Simulation summary

crystal & space group & case & theory & remark & result \\
\hline
Ge(111), H-capped at every top Ge atom, with Br in place of 0.8 H per nm² & - & surface area of 1.25 nm² per cell & r²SCAN+rVV10 & this method missed its lab check on level shifts & highest occupied level of the slab's upper half (relative to vacuum) -4.83 eV; lowest unoccupied level of the slab's upper half (relative to vacuum) -4.03 eV \\
bare (111)-oriented gold surface & - & ordered monolayer of the phosphonic acid C11H23O3P (R-PO(OH)2 → RPO3H* + ½ H2, R = undec-10-enyl), 2-molecule cell, 3.92 molecules/nm² & rev-vdW-DF2 & without the herringbone reconstruction & number of gauche bonds in the tails 0 per cell; mean number of bonds to the surface 2 per molecule; mean bond length from the molecule's O to the surface's Au 2.30 Å \\
O vacancy with 2 N in place of 2 O beside it near the interface of Al2SiO5 on GaN(0001) & - & 0.8 Å inside the a-Al$_{2}$SiO$_{5}$ layer, measured from interface 1 with the Ga-face (0001) of GaN & HISS & one site in one model; involves a charge at which two N have bonded as N2 or its anion; the defect moves or rebonds away from this site; includes a wider rearrangement of the stack; an unsure charge correction; its depth differs with its charge; the same calculation in HSE06 missed its lab check & transition level above valence band of GaN (+3/0) 2.03 eV \\
WN & Pm-3m & C migration by the interstitial mechanism, on the way C takes a site of N and pushes that atom out, under 1 bar each of CH4 and H2, as if the solution stayed dilute and no compound formed & r²SCAN + harmonic transition-state theory & not checked against measurements; a lower path may have been missed; reaching this path from the most stable site may cost more & log10 of the permeability in atoms/(m s) (100 °C) -63.8; log10 of the permeability in atoms/(m s) (400 °C) -22.8 \\
amorphous In-Ga-Zn oxide (In:Ga:Zn = 3:2:1) & - & O atom (neighbours Zn at 1.98 Å (which has 4 O), In at 2.09 Å (5 O), In at 2.15 Å (5 O), In at 2.43 Å (5 O); 2.58 Å from the defect) at interstitial H (charge -1; as H on metal; nearest metals Zn at 1.8 Å, In at 1.8 Å, In at 2.7 Å, Zn at 3.3 Å and Zn at 3.3 Å) & HSE06 ΔSCF on r²SCAN geometries & not checked against measurements; a learned potential made the glass; usually not the lowest form at this charge; without the cell's charged background, about 0.2 eV higher per unit of positive charge & core-level O 1s binding-energy shift (relative to its element's mean in the defect-free film) -0.19 eV \\
a-ZrO$_{2}$/a-Al$_{2}$O$_{3}$ stack & - & O atom (bonded to 2 Al at 1.72 to 1.76 Å with an angle of 139°; 5.2 Å from the defect's centre; 5.5 Å into the amorphous Al2O3 from the interface) at an O vacancy (charge 0; 3.0 Å into the amorphous Al2O3 from the interface) in a stack & r²SCAN ΔSCF on HSE06 geometries & atoms' shifts narrowly missed their lab check; one small model of the interface; includes this model's interface dipole & core-level O 1s binding-energy shift (relative to the mean line inside the amorphous ZrO2 without the defect) 0.36 eV \\
atomic F adsorbed on Ru/Si-terminated CsCl-type RuSi(110) precovered with 14.4 Si per nm² & - & 0.97 nm² cell & RPBE//rev-vdW-DF2 & the same calculation in rev-vdW-DF2 missed its lab check on clean surfaces; the surface itself rearranges & adsorption energy (negative if bound) -4.94 eV; change in adsorption energy from the clean surface (positive if weaker) -0.63 eV \\
wurtzite aluminum nitride & - & beryllium substitutional on aluminum complexed with a carbon substitutional on nitrogen, charge -1, spin 1/2, about C3v symmetry, nucleus: C with 3 Al at 1.90 Å, part of the defect and with the most spin & r²SCAN on HSE06 geometries & in a test radical the isotropic part was over 25% off the all-electron value & isotropic ¹³C hyperfine coupling a 82.4 MHz; axial ¹³C hyperfine coupling b (A∥ = a + 2b) 56.8 MHz \\
amorphous ternary oxide containing indium and zinc in a mole ratio of 1 to 1 & - & Zn atom (bonded to 4 O; 3.96 Å from the defect) at interstitial H (charge +1; as a hydroxyl; nearest metals Zn at 2.5 Å, Zn at 2.5 Å, In at 2.6 Å, Zn at 2.9 Å and Zn at 2.9 Å) & LAK on r²SCAN geometries & such values missed their lab check; a learned potential made the glass & quadrupole coupling C_Q of ⁶⁷Zn -26.3 MHz \\
the reaction RhCl3* → RhCl2* + Cl* on Si-terminated MnP-type RhSi(011) (axes b < a < c) precovered with 7.6 CH3 per nm² & - & 1.58 nm² cell & optB88-vdW//rev-vdW-DF2 & the same calculation in rev-vdW-DF2 missed its lab check on clean surfaces' barriers; the layer rearranges into a higher form than its reference, and a lower one may exist; the search may have missed a lower arrangement of the layer & activation barrier from the adsorbed reactant 0.24 eV; energy of the transition state relative to the gas-phase reactant -2.13 eV; energy of the transition state less that on the clean surface, both relative to the gas 2.32 eV \\
amorphous ternary oxide containing gallium and zinc in a mole ratio of 1 to 5 & - & O atom (of a hydroxyl; neighbours Ga at 1.93 Å (which has 4 O), Zn at 2.13 Å (4 O), Zn at 2.19 Å (4 O); H at 0.993 Å; 0.99 Å from the defect) at interstitial H (charge +1; as a hydroxyl; nearest metals Zn at 2.4 Å, Ga at 2.5 Å, Zn at 2.6 Å, Ga at 2.6 Å and Zn at 2.8 Å) & r²SCAN ΔSCF & a learned potential made the glass; without the cell's charged background, about 0.2 eV higher per unit of positive charge & core-level O 1s binding-energy shift (relative to its element's mean in the defect-free film) 2.18 eV \\
C_3≡C• centre near the SiO$_{2}$/diamond(111) interface & - & 0.9 Å into the diamond from interface 2 & r²SCAN & one site in one model; the same calculation in HSE06 failed its lab check on Si and SiC & transition level above valence band of diamond (0/-1) 2.65 eV \\
Ru(0001) with no preadsorbed species & - & band of the antisymmetric C-H stretch of CH3 bonded to N (2 modes per cell) at the reacting site after the step NMe2* → NMe* + CH3* (earlier: NMe2 is adsorbed alone), in-plane cell area of 1.0 nm² & r²SCAN+rVV10 & such values missed their lab check in r2SCAN+rVV10; the product may have lower forms & harmonic wavenumber (intensity-weighted mean) 3062 cm-1; anharmonic wavenumber (Morse estimate) 2929 cm-1; harmonic wavenumber with D in place of H 2269 cm-1 \\
N on O's site with added H near the interface of amorphous Al2O3 on amorphous InGaZnO4 & - & 6.5 Å into the amorphous InGaZnO4 from interface 1 & r²SCAN & one site in one model; the glass itself may hold the carrier; the passivant doesn't stay bonded at the defect; includes a wider rearrangement of the stack; the same calculation in HSE06 missed its lab check & transition level above valence band of amorphous InGaZnO4 (+3/0) 1.20 eV \\
reaction Rh(hfac)(CO)2(g) + 5/2 O2(g) → Rh(s) + 5/2 CF2O(g) + 2 CO2(g) + 5/2 CO(g) + HF(g) & - & hfac: hexafluoroacetylacetonate & ωB97M(2) with measured sublimation enthalpies & the same calculation in ωB97M-V missed its lab check & reaction enthalpy at 298 K -9.81 eV \\
dissociation step *Ir(CH$_{2}$CH)(C$_{2}$H$_{4}$) → *Ir(CH$_{2}$CH) + *C$_{2}$H$_{4}$ on the (100) facet of Ir & - & - & optB88-vdW//rev-vdW-DF2 & this method puts whole depositions too far uphill & reaction energy (each species adsorbed separately) 0.26 eV \\